Task: estimate the DFT-PBEsol result for In2SnS [I-42d] (+4.5% biaxial strain in the (001) plane, other dimensions held).
Answer: energy relative to the unstrained structure 30.83 meV/atom and mean in-plane normal stress in the tension-positive convention 3.277 GPa

Task: estimate the HSE06+BSE result for H2 S2 Sr1 [P-3m1].
Answer: ground-state direct-exciton binding energy 1.093 eV, lowest dipole-allowed exciton energy 4.411 eV and index of refraction at 589 nm (excitons included) 1.992

Task: estimate the DFT (LDA) result for Pd6BBi2 [Fm-3m].
Answer: mean density of states in a window of roughly ±0.2 eV centred on E_F 0.540 states/eV per atom

Q: What does DFT (r2SCAN) give for Al5 Co1 Nb1 Ru5 [I-4m2] (at 3 GPa)?
A: The mean atomic volume is 13 Å3/atom.